Calculated properties

Rb2I2Br3Cl (R3m) / HISS / theoretical Eg 3.24 eV